| Crystal | Space group | Method | Remark | net magnetization [μB per atom] |
|---|---|---|---|---|
| TiSe3 | P21/m | rev-vdW-DF2 | - | 0.00 |
| NdIr2Si2 | P4/nmm | r²SCAN | 4f moments left out | 0.00 |
| AgRbO2 | Cmcm | r²SCAN | - | 0.00 |
| Ag2SiS3 | Cc | r²SCAN | - | 0.00 |
| Ag3SnAs7 | P21/m | r²SCAN | - | 0.00 |
| monoclinic GeP | C2/m | r²SCAN+D4 | - | 0.00 |
| SrCu2As2 | C2/m | r²SCAN | - | 0.00 |
| Bi3W2SbO12 | P1 | r²SCAN+rVV10 | - | 0.00 |
| Sc3V2Si3 | P63/mcm | r²SCAN | - | 0.00 |
| tetradymite-type Hf2PTe2 | - | r²SCAN+rVV10 | - | 0.00 |
| Ga7AgBa2 | P-4m2 | r²SCAN | - | 0.00 |
| CaRe2Si2 | Imma | r²SCAN | - | 0.00 |
| Cd4HgS5 | R3m | r²SCAN+rVV10 | - | 0.00 |
| Sr2PtIn3 | Cm | r²SCAN | - | 0.00 |
| GaAsSe | Pnma | rev-vdW-DF2 | - | 0.00 |
| GaY3O6 | Cmc21 | r²SCAN0 | - | 0.00 |
| FeMo4Ta5 | P4/mmm | r²SCAN | the magnetic order is undecided | 0.00 |
| CdCuEr2 | Fm-3m | r²SCAN | 4f moments left out | 0.00 |
| Cu2La2CaO6 | I4/mmm | r²SCAN+U | - | 0.00 |
| Sc6Se5S | C2/m | r²SCAN | - | 0.00 |
| Ti6ON2 | P-31m | r²SCAN | - | 0.00 |
| In2BaGe2 | P-3m1 | r²SCAN+rVV10 | - | 0.00 |
| Lu2Ba3O6 | P42/ncm | r²SCAN | - | 0.00 |
| PdFe5 | Cmmm | r²SCAN | - | 2.43 |
| ZnCdMg2Se4 | I-42m | r²SCAN | - | 0.00 |
| InZn2Ca6 | Immm | r²SCAN+rVV10 | the magnetic order is undecided | 0.01 |
| HfThN2 | I41/amd | r²SCAN | - | 0.00 |
| rocksalt ScSe | Fm-3m | GGA-PBEsol | - | 0.00 |
| C15 Co2Nb | - | r²SCAN | - | 1.11 |
| Cd2Ag3K | Cmcm | r²SCAN | - | 0.00 |
| CuAl2-type Mn2B | - | r²SCAN | - | 0.02 |
| Sn2AgNa3O6 | C2/m | r²SCANh | - | 0.00 |